Computed values

Ti3Cu2C2 [R-3m], (0001) surface, slab: large / r2SCAN meta-GGA / r²SCAN adsorption energy of H -0.28 eV
tetragonal GaAg2BSe4 [I-4, no. 82] / HSE06 hybrid DFT / net magnetization 0.0 μ_B/atom
magnetoplumbite-type Ga12SrO19, (10-10) surface / r2SCAN meta-GGA / γ_surf 1.7 J m-2
K3SbH2 [P4mm] / r2SCAN+rVV10 / net magnetization 0.0 μ_B/atom
tetragonal Pt5YSi [P4/mmm, no. 123] / r2SCAN meta-GGA / net magnetization 0.0 μ_B/atom
triclinic GdBiV5O18P [P1, no. 1] / r2SCAN meta-GGA / bulk modulus B0 30 GPa
BiScO4 [P2/c], (101) surface / r2SCAN+rVV10 (remark: about 1.3 eV less on a face of like energy) / depth of the valence band maximum below the vacuum level in semilocal DFT 7.09 eV / electron affinity (semilocal DFT) 5.50 eV
monoclinic CuS4O13 [P21/c, no. 14] / r2SCAN+U+rVV10 / calculated VBM–CBM gap 2.2 eV